Calculated properties

strontium gold gallium germanide Sr2AuGa4Ge3 [P-4m2, no. 115], neutral strontium self-interstitial, 40-atom cell, μi = μi(pure element) by HSE (remark: doubtful: it includes the strain energy of another functional's geometry) => E_form 2.05 eV